{"formula": "Cs3CaCl5", "sg": "I4/mcm", "xc": "r2SCAN", "formation energy from the elements [eV atom⁻¹]": -2.4}
{"formula": "Ca5Y2S8", "sg": "Immm", "xc": "r2SCAN", "formation energy from the elements [eV atom⁻¹]": -2.4}